According to PBEsol, Co3Ge2 [P-6m2] (-0.75% uniaxial strain along [0001]) has a magnetic moment of 0.38 Bohr magnetons per atom.
At the SCAN level, IrV₂NbO₈ [C2/m] shows a magnetic moment of 0.17 Bohr magnetons per atom.